Calculated properties

| crystal | case | method | remark | log₁₀ of the reaction probability per gas-surface collision at 300 °C, without blocking by the layer |
|---|---|---|---|---|
| reaction Mo((CH3)3CN)2(N(CH3)2)2* → Mo((CH3)3CN)2(N(CH3)2)* + N(CH3)2* on Mo(110) precovered with 9.1 O per nm² | surface cell area 1.75 nm² | harmonic transition-state theory on RPBE//rev-vdW-DF2 | the saddle has no imaginary mode on a rigid slab; may be too fast, as any rise to the separated fragments isn't counted | -30.0 |